DFT results

r2SCAN predicts that an O atom (bonded to 2 In and 1 Ga; 2.61 Å from the defect) at interstitial H (charge -1; as H on metal; nearest metals Zn at 1.6 Å, In at 2.1 Å, Zn at 2.8 Å, In at 3.0 Å and Ga at 3.3 Å) in amorphous InGaZnO4 (remark: not checked against measurements; a learned potential made the glass; usually not the lowest form at this charge; without the cell's charged background, about 0.2 eV higher per unit of positive charge; with the core hole its sign may differ) has an initial-state O 1s binding energy relative to the average for oxygen in the defect-free film of -0.50 eV and a ΔEB(O 1s, initial state) with respect to the same site in the defect-free cell of -0.15 eV.